Calculations on Li2RbSb (Amm2) with PBEsol (remark: doubtful) yield a harmonic average of the effective mass of holes over crystal directions of 0.426 mₑ.
With AM05, we obtain for HgNa2Cl4 (Cmmm) (remark: doubtful) a harmonic average of the effective mass of holes over crystal directions of 2.139 mₑ.
Calculations on Bi4TeSO12 (C222) with r²SCAN (remark: doubtful: two programs disagree under PBEsol) yield a harmonic average of the effective mass of holes over crystal directions of 1.634 mₑ.
With r²SCAN, we obtain for La3KCs2Se6 (C2/m) a harmonic average of the effective mass of holes over crystal directions of 0.689 mₑ and a Γ-point frequency of the computational cell's topmost phonon branch of 164.5 cm^-1.
Calculations on WSnSrO6 (P312) with vdW-DF2 (remark: doubtful) yield a harmonic average of the effective mass of holes over crystal directions of 5.122 mₑ.
Calculations on HfBaN2 (I-42d) with r²SCAN yield a harmonic average of the effective mass of holes over crystal directions of 0.806 mₑ.
With GLLB-SC, we obtain for BiScS3 (R3c) a harmonic average of the effective mass of holes over crystal directions of 1.062 mₑ.
Calculations on ordered Sr0.75Ba0.25S (Pm-3m) with rev-vdW-DF2 yield a harmonic average of the effective mass of holes over crystal directions of 0.512 mₑ, a G_VRH of 32.50 GPa, a VRH Young's modulus of 79.86 GPa, an elastic stiffness constant C11 of 114.5 GPa and an elastic stiffness constant C12 of 16.26 GPa.
With r²SCAN, we obtain for Cs2SbOF5 (I4mm) (remark: doubtful) a harmonic average of the effective mass of holes over crystal directions of 3.439 mₑ.
Calculations on KH2SI (Pmma) with mBEEF yield a harmonic average of the effective mass of holes over crystal directions of 2.279 mₑ.
Calculations on Cd5SeTe4 (R3m) with r²SCAN yield a harmonic average of the effective mass of holes over crystal directions of 0.218 mₑ.
With LDA, we obtain for VIn3O4 (Imm2) a harmonic average of the effective mass of holes over crystal directions of 0.351 mₑ.
Calculations on BiAlF6 (R-3) with r²SCAN (remark: doubtful) yield a harmonic average of the effective mass of holes over crystal directions of 7.367 mₑ.
With PBEsol, we obtain for IrLiCs2O6 (Fm-3m) (remark: doubtful) a harmonic average of the effective mass of holes over crystal directions of 6.185 mₑ.
With mTASK, we obtain for MgBa2SeO6 (Fm-3m) (remark: doubtful) a harmonic average of the effective mass of holes over crystal directions of 1.464 mₑ.
Calculations on Na2GeCl4 (Cmmm) with HISS yield a harmonic average of the effective mass of holes over crystal directions of 2.258 mₑ, a G_VRH of 10.40 GPa, a VRH Young's modulus of 25.99 GPa, a Γ-point frequency of the computational cell's topmost phonon branch of 224.2 cm^-1, a Poisson's ratio (Voigt–Reuss–Hill average) of 0.249 and a longitudinal sound speed in the polycrystalline material of 3.605 km/s.